Calculations on GeSc$_2$SeTe$_3$(010) surface in Imm2, No. 44 (d$_{slab}$ = 14.5 Å) with r2SCAN yield an electron affinity of 4.2 eV.
With PBEsol+D3(BJ), we obtain for wurtzite ZnO(10-10) surface in P6$_3$mc, No. 186 (d$_{slab}$ = 11.2 Å) an electron affinity of 4.7 eV. In experiments on it, the electron affinity is 4.6 eV (single crystal, (10-10) face, sputtered and annealed, extrapolated to time zero after annealing, ARUPS).
With PBE, we obtain for the (001) surface of LuTaO4 in P2/c (5.2 Å film) an electron affinity of 3.5 eV.
Calculations on TlCsClI(110) surface in P4mm, No. 99 (d$_{slab}$ = 6.8 Å) with PBEsol yield an electron affinity of 1.6 eV.
With PBEsol, we obtain for a slab cut parallel to the (110) plane of KCl (about 9 Å thick, with cesium in place of the outermost potassium) an electron affinity of 0.9 eV.
With PBEsol, we obtain for the (010) surface of Zn2SiO4 in Pbam (4.7 Å film) an electron affinity of 3.5 eV.
Calculations on wurtzite CdSe(10-10) surface in P6$_3$mc, No. 186 (d$_{slab}$ = 11.2 Å) with PBE yield an electron affinity of 4.4 eV. Experimentally, CdSe (wurtzite, P63mc) has an electron affinity of 4.95 eV (300 K).
Calculations on MgSrSe$_2$(110) surface in P4/mmm, No. 123 (d$_{slab}$ = 8.9 Å) with r2SCAN yield an electron affinity of 3.2 eV.
With PBE, we obtain for BiSbSe$_3$(010) surface in Cc, No. 9 (d$_{slab}$ = 14.9 Å) an electron affinity of 3.9 eV.
With PBEsol, we obtain for ordered Sb$_2$Se$_{1.5}$Te$_{1.5}$(010) surface in C2/m, No. 12 (d$_{slab}$ = 4.1 Å) an electron affinity of 3.6 eV.
Calculations on the (11-20) surface of CuPt-ordered GaAlAs2 in R3m (14.0 Å film) with PW91 yield an electron affinity of 4.2 eV.
Calculations on ordered Ge$_{2.5}$Si$_{0.5}$C(11-20) surface in P3m1, No. 156 (d$_{slab}$ = 3.6 Å) with PBE yield an electron affinity of 4.1 eV.